Calculated properties

Zr(C<sub>2</sub>H<sub>5</sub>)F<sub>3</sub>* → ZrF<sub>3</sub>* + C<sub>2</sub>H<sub>5</sub>* on D0₂₃ ZrAl<sub>3</sub>(110) (Al-terminated) was studied in harmonic transition-state theory on RPBE//rev-vdW-DF2, where its 200 °C forward rate constant, log10(k/s⁻¹) equals 6.2, its 300 °C forward rate constant, log10(k/s⁻¹) equals 7.6, its 400 °C forward rate constant, log10(k/s⁻¹) equals 8.5 and its log10 of the reverse reaction rate per site in s⁻¹ at unit coverages and 300 °C equals 7.9.

Within harmonic transition-state theory on r2SCAN+rVV10//rev-vdW-DF2, the reaction Al(C2H5)2(Cp)* → Al(C2H5)(Cp)* + C2H5* on Al/Ni-terminated NiAl(110) (remark: the same calculation in rev-vdW-DF2 missed its lab check on barriers; an adsorbate's ring lies on the surface, and has nearly left its metal) is found to have a 200 °C forward rate constant, log10(k/s⁻¹) of 6.5, a 300 °C forward rate constant, log10(k/s⁻¹) of 7.6 and a 400 °C forward rate constant, log10(k/s⁻¹) of 8.5.